Computed values

crystal, system, functional, remark, "Si 2p3/2 core ionization energy (relative to the vacuum level of the surface with no adsorbate, calibrated using one experimental peak) [eV]", Si 2p3/2 relative binding energy (substrate line set to zero) [eV]
(2×1)-reconstructed Si(100) surface with each dimer atom capped by one H, "surface Si atom (bonded to 4 Si, and to Co of the adsorbate; 1.3 Å below the adsorbate-free surface's top heavy atom) beside the adsorbed product of the step Si-H* + CoCp(CO)2 → Si-Co(CO)2* + CpH, coverage = 0.85/nm2", PBEsol ΔSCF on r2SCAN+rVV10 geometries, "its lab check passed, but had no case like this; the product may have lower forms", 104.02, 0.03